DFT results

We ran rev-vdW-DF2 on r2SCAN+rVV10 geometries on the reaction Si-O + NH3 → Si-NH2 + H-O of one molecule with one Si-O bond in borosilicate glass (Si30B8O72 model, Si:B = 15:4) (at one 1.63 Å bond picked for a low transition state and for a low product, with the attacked Si bonded to 4 O, and the leaving O to 1 B and 1 Si at an angle of 137° to the bond) (remark: barely checked against measurements; the glass is a bond-switching model; probably about 0.2 eV too low, to judge by coupled cluster on molecules) and found that its transition-state energy (relative to the free gas and the empty glass) is 0.35 eV and its activation barrier (from the molecule's lowest state beside the bond) is 0.55 eV.
When single Zr atom on S-deficient freestanding monolayer 1T-SnS2, with a closest pair of S atoms removed from the top and bottom surfaces is calculated with RPBE on r2SCAN+rVV10 geometries (remark: the same calculation in r2SCAN+rVV10 missed its lab check; a lower state that displaces an atom of the sheet isn't counted), the binding energy (at its deepest site, against the free atom, positive if bound) is 6.87 eV and the energy relative to an adatom on the pristine sheet (at its deepest site) is -0.90 eV.
We ran DFT-r2SCAN on V_Ga in the near-interface region of an amorphous Al2O3/amorphous InGaZnO4 heterostructure (2.2 Å into the amorphous InGaZnO4 from interface 1) (remark: one site in one model; a metastable level in HSE06; the glass itself may hold the carrier; includes a wider rearrangement of the stack; the same calculation in HSE06 missed its lab check) and found that its transition level above valence band of amorphous InGaZnO4 (+3/+2) is 0.21 eV and its transition level above valence band of amorphous InGaZnO4 (+2/+1) is 0.02 eV.
We ran LAK with a full core hole on r2SCAN geometries on an O atom (neighbours Ga at 1.84 Å (which has 4 O), Ga at 1.91 Å (5 O), Zn at 2.02 Å (5 O)) in melt-quenched amorphous InGaZnO4 (quench rate 270 K/ps) (defect-free, quenched sample 5, 1 eV broadening, energy scale calibrated to ZnO's measured peak) (remark: not checked against measurements; a learned potential made the glass) and found that its peak cross-section of the O K-edge absorption (1st of 3 peaks) is 0.99 Mb, its peak cross-section of the O K-edge absorption (2nd of 3 peaks) is 0.73 Mb and its peak cross-section of the O K-edge absorption (3rd of 3 peaks) is 0.54 Mb.
When a pair made of selenium on the arsenic site and carbon on the arsenic site in zinc-blende GaAs (in its lowest form at each charge) is calculated with DFT-r2SCAN, the lowest principal value of the elastic dipole (positive if it expands the crystal) (charge 0) is -11.4 eV, the middle principal value of the elastic dipole (positive if it expands the crystal) (charge 0) is -11.4 eV and the highest principal value of the elastic dipole (positive if it expands the crystal) (charge 0) is -9.9 eV.
When an ordered monolayer of the thiol C12H23F3S (R-SH → RS* + H*, R = 12,12,12-trifluorododecyl, H* on a surface anion) on clean (10-10) facet of GaN (2.43 molecules per nm², 2 per cell) is calculated with rev-vdW-DF2 (remark: this kind of calculation missed its lab check; such tilts were far too large), the mean tilt of the tails from the surface normal is 64 degrees.
When a V_N–F pair near the Si3N4/Al0.25Ga0.75N heterointerface on the polar faces (3.9 Å into the Al0.25Ga0.75N from interface 1, the metal face, (0001), of Al0.25Ga0.75N against Si3N4) is calculated with TASK (remark: one site in one model; a metastable level in HSE06; the same calculation in HSE06 missed its lab check), the transition level above valence band of Al0.25Ga0.75N (+2/+1) is 2.62 eV and the transition level above valence band of Al0.25Ga0.75N (+1/0) is 2.15 eV.
When the band of the antisymmetric In-C stretch of CH3 bonded to In (one mode per cell) at the reacting site after the step O-H* + InMe3 → O-InMe2* + CH4 on hydroxylated monoclinic HfO2(-111), with 2.3 terminal OH and 2.3 bridging OH per nm² (1.3 nm² cell) is calculated with rev-vdW-DF2 (remark: the product may have lower forms), the mean length of the stretching bonds is 2.162 Å.
When oxygen-vacancy–hydrogen complex near the interface of an amorphous La2O3 film on amorphous SiO2 (1.8 Å into the amorphous La2O3 from interface 1) is calculated with HISS (remark: one site in one model; a metastable level in HSE06; the passivant doesn't stay bonded at the defect; a nearby site is lower; a lower state of another sort isn't counted; includes a wider rearrangement of the stack; an unsure charge correction; the same calculation in HSE06 missed its lab check), the transition level above valence band of amorphous La2O3 (+2/+1) is 2.41 eV.
We ran DFT-r2SCAN on ferroelectric orthorhombic ZrO2 (space group Pca21) with 1.56% of the anion sites occupied by N and 1.56% by Cl (stress-free, Zr32O62NCl cell, single domain, axis 1 the long one and 3 along the polarization as counted from fluorite) (remark: not checked against measurements) and found that its elastic constant C44 is 82 GPa, its elastic constant C55 is 80 GPa and its elastic constant C66 is 116 GPa.
We ran RPBE on diffusion of the interstitial N along the coincidence interface of RuAl(110) with Ti-terminated TiN(111) (matched at 13:21 surface cells, rotated by 11.3°, TiN strained by 1.7% and -1.2%) (remark: the same calculation in r2SCAN missed its lab check; an idealized interface) and found that its segregation energy from the same defect in bulk RuAl (negative if bound) is -2.19 eV.
When the band of the symmetric Si-B stretch of BH2 bonded to two Si (one mode per cell) at the reacting site after the step B2H6(g) → BH3* + BH3(g) (at the two atoms of one dimer (bare Si and bare Si)) on Si(001)-2×1 with adsorbed H on all spectator sites (2.4 nm² cell) is calculated with r2SCAN+rVV10 (remark: not checked against measurements; the product may have lower forms), the infrared intensity (per cell, field normal to the surface) is 0.2 km/mol.
When Ge on N's site in Mo2N (I41/amd) is calculated with optB86b-vdW on r2SCAN geometries (remark: not checked against measurements; the host's order may not be its lowest; the perfect host can distort, which makes this less sure), the solution energy (against bulk Ge and N2) is 4.84 eV.
When the reaction Al(N(CH3)2)(Me-amd)* → Al(Me-amd)* + N(CH3)2* on Al/Cu-terminated η2-CuAl(001) (axes b < c < a) (Me-amd: N,N'-dimethylacetamidinate) is calculated with optB88-vdW//rev-vdW-DF2 (remark: the same calculation in rev-vdW-DF2 missed its lab check; the barrier may be too low, as DFT didn't follow the whole path), the activation barrier from the adsorbed reactant is 1.63 eV.
We ran DFT-r2SCAN on substitutional carbon (C_O) with additional hydrogen near the a-SiO2/a-InGaZnO4 heterointerface (2.2 Å into the amorphous InGaZnO4 from interface 2) (remark: one site in one model; one charge is only metastable; the glass itself may hold the carrier; includes a wider rearrangement of the stack; the same calculation in HSE06 missed its lab check) and found that its transition level above valence band of amorphous InGaZnO4 (+1/0) is 2.03 eV.
We ran DFT-HSE06 on a pair made of gallium on the zirconium site and chlorine on the oxygen site in monoclinic ZrO2 (P21/c) (charge -1, spin 1/2, on the O site with 3 Zr at a mean 2.09 Å, about C1 symmetry, nucleus: Cl with 1 Ga at 2.34 Å and 2 Zr at 2.51 to 2.54 Å, part of the defect, 2.51 Å from the atom with the most spin) (remark: this charge is never the stable one; the isotropic part lacks core polarization; in a test radical the isotropic part was over 25% off the all-electron value) and found that its principal ³⁵Cl hyperfine value (smallest in size) is -0.23 MHz, its principal ³⁵Cl hyperfine value (middle in size) is -1.44 MHz and its principal ³⁵Cl hyperfine value (largest in size) is -1.84 MHz.
We ran HSE06 on r2SCAN geometries on the 18 In atoms in amorphous In-Ga-Zn-O (In:Ga:Zn = 1:2:1) (defect-free, quenched sample 6) (remark: such values missed their lab check, which had only other elements; a learned potential made the glass) and found that its mean size of the quadrupole coupling C_Q of ¹¹⁵In (over all) is 229 MHz, its mean size of the quadrupole coupling C_Q of ¹¹⁵In (over the 8 bonded to 5 O) is 233 MHz and its mean size of the quadrupole coupling C_Q of ¹¹⁵In (over the 9 bonded to 6 O) is 229 MHz.
We ran LAK with a full core hole on r2SCAN geometries on an O atom (neighbours Zn at 1.88 Å (which has 4 O), Zn at 1.98 Å (4 O), Zn at 2.01 Å (4 O), In at 2.27 Å (5 O)) in amorphous In-Ga-Zn-O (In:Ga:Zn = 1:1:2) (defect-free, quenched sample 7, 1 eV broadening, energy scale calibrated to ZnO's measured peak) (remark: such values missed their lab check; a learned potential made the glass) and found that its peak energy of the O K-edge absorption (5th of 5 peaks) is 546.9 eV.
We ran optB88-vdW//rev-vdW-DF2 on H2(ads) → 2 H(ads) on Cp-covered Ir(111) (1.2 Cp nm⁻²) (1.61 nm² cell) (remark: the same calculation in rev-vdW-DF2 missed its lab check on clean surfaces' barriers; the saddle is mainly another motion than the bond's breaking; the clean surface's cell may differ in width; the clean surface's value is doubtful) and found that its energy of the transition state less that on the clean surface, both relative to the gas is 0.07 eV.
When a Ga atom (neighbours O at 1.83, 1.85, 1.85 and 1.95 Å; nearest metal Ga at 3.07 Å) in amorphous In-Ga-Zn oxide (In:Ga:Zn = 1:4:1) (defect-free, quenched sample 7) is calculated with r2SCAN ΔSCF (remark: not checked against measurements; a learned potential made the glass), the core-level Ga 2p binding-energy shift (relative to its element's mean in the defect-free film) is 0.37 eV.
When Al(CH3)3 adsorbed on I-precovered Mo(110) with 5.3 I atoms per nm² (1.12 nm² cell) is calculated with rev-vdW-DF2, the longest Al-C bond length within the adsorbate is 1.98 Å.
We ran ωB97M-V/C-PCM//B3LYP-D4 on Ti-N scission by H2SO4 at an oxidized Ti nitride surface (aqueous, cluster model Ti(OH)3-NHTi(OH)3) (3 further explicit waters, etchant at 1 mol/L, its parts already together, a path on which the metal first binds the new group) (remark: this method missed its lab check; includes the metal's uptake of water; the metal may hold too few waters; forms with a further bridge, which can be much lower, were left out) and found that its Gibbs energy of the reactant complex relative to the separated reactants (25 °C) is -100.0 kJ/mol, its Gibbs energy of the first transition state relative to the separated reactants (Ti-O forms, 25 °C) is -88.8 kJ/mol, its Gibbs energy of the second transition state relative to the separated reactants (Ti-O forms, 25 °C) is -111.9 kJ/mol and its Gibbs energy of the third transition state relative to the separated reactants (Ti-N breaks, 25 °C) is -101.1 kJ/mol.
We ran DD-PBE0 on HSE06 geometries on a pair made of hafnium on the yttrium site and aluminum on the yttrium site in bixbyite Y2O3 (charge 0, spin 1/2, on the Y site with 6 O at a mean 2.28 Å and the Y site with 6 O at a mean 2.28 Å, about C1 symmetry, nucleus: Y with 6 O at 2.24 to 2.38 Å, 3.79 Å from the atom with the most spin) (remark: hardly checked against measurements for such a metal; the orbital term is left out, and may be large; the isotropic part lacks core polarization) and found that its isotropic ⁸⁹Y hyperfine coupling a is -17.0 MHz and its axial ⁸⁹Y hyperfine coupling b (A∥ = a + 2b) is -2.30 MHz.
When a subsurface C interstitial at the Ru(10-15) stepped surface (1.0 C atoms/nm², most stable site 2.15 to 4.3 Å deep) is calculated with rev-vdW-DF2, the height of C above the clean surface's top atoms is -3.56 Å, the distance from C to the nearest Ru is 2.00 Å and the Bader charge of C is -0.79 e.